Al3Co2Mg (#123); DFT-PBEsol; bulk modulus: 110 GPa
AuNa3O (#221); MACE-MPA-0 (machine-learned potential); bulk modulus: 35 GPa
Ga3AlPBiAs2 (#6); DFT-PBEsol; bulk modulus: 64 GPa
Y3AgZn2 (P4/mmm); DFT-PBEsol; bulk modulus: 69 GPa
ZnAu3 (Pm-3m); DFT (LDA); bulk modulus: 176 GPa
IrTi3Hf2 (#166); SevenNet-0 (machine-learned potential); bulk modulus: 143 GPa
GaSc4C2Sb (#187); DFT-PBEsol; bulk modulus: 100 GPa
Zn2Si (Fm-3m); PET-OMat-S (machine-learned potential); bulk modulus: 69 GPa
Zn3RuCu2Ti6 (#65); PET-OMat-S (machine-learned potential); bulk modulus: 126 GPa
Ti3Ir2NiGa3 (P-62m); DFT-PBEsol; bulk modulus: 190 GPa
GaY2Al3N6 (#187); MACE-MPA-0 (machine-learned potential); bulk modulus: 125 GPa
Bi2Zn2KRb (#164); DFT-PBEsol; bulk modulus: 24 GPa
AuGa2AlAs4 (I-42m); GFN1-xTB (tight binding); bulk modulus: 59 GPa
SrPtZn2 (R-3m); PET-OMat-S (machine-learned potential); bulk modulus: 58 GPa
LuNa3Br6 (#146); DFT-PBEsol; bulk modulus: 19 GPa
Al2AuTi3 (#123); MACE-MPA-0 (machine-learned potential); bulk modulus: 133 GPa